{"formula": "B4N3P", "sg": "Cm", "case": "O substituting for N (site 2 of 3), 1 in 15", "xc": "GGA-PBEsol", "energy of substitution [eV]": 0.22}